First-principles data

BLYP gives the (100) face of ZrTi$_4$N$_5$ (space group C2/m) (17.5 Å slab) a density of states within about 0.2 eV of the Fermi energy of 0.401 states/eV per atom. DFT-PBE predicts that the (11$\bar{2}$0) face of PbSn (space group R$\bar{3}$m) (10.2 Å slab) has a density of states within about 0.2 eV of the Fermi energy of 0.545 states/eV per atom. DFT-PBE gives the (11-20) surface of CoCu (space group R-3m) (7.4 Å film) a density of states within about 0.2 eV of the Fermi energy of 0.971 states/eV per atom, a spin polarization near the Fermi level of -65.87 % and a maximum local spin moment of 1.779 μB. DFT-PBEsol predicts that a (100)-oriented film of AlCu (~9 Å thick, outermost Al replaced by Ti) has a density of states within about 0.2 eV of the Fermi energy of 0.531 states/eV per atom. optB88-vdW gives the (1 0 0) face of NdRh2Si2 (space group No. 139) (4.1 Å film) (remark: doubtful) a density of states within about 0.2 eV of the Fermi energy of 0.704 states/eV per atom. DFT (r2SCAN) predicts that HfLiGa (space group P-6m2) has a density of states within about 0.2 eV of the Fermi energy of 0.495 states/eV per atom and a mean magnitude of the group velocity on the Fermi surface of 3.970 10⁵ m/s. DFT-PBE gives the (11$\bar{2}$0) face of PtSeTe (space group P3m1) (7.8 Å slab) a density of states within about 0.2 eV of the Fermi energy of 0.677 states/eV per atom. DFT-PBEsol gives the (100) face of Fe$_2$AlB$_2$ MAB phase (4.3 Å slab) a density of states within about 0.2 eV of the Fermi energy of 0.928 states/eV per atom, a spin polarization near the Fermi level of -34.96 % and a maximum local spin moment of 1.294 μB.